We ran r²SCAN+rVV10 on GeF4 adsorbed on hydroxylated α-Al2O3(0001), with 15.3 bridging OH per nm² (coverage 0.73 per nm², intact) and found that its shortest bond from adsorbate Ge to surface O is 1.83 Å, its shortest hydrogen bond (O-H···F, from the surface's H to the acceptor) is 1.79 Å and its largest change in Ge-F bond length on adsorption is 0.102 Å.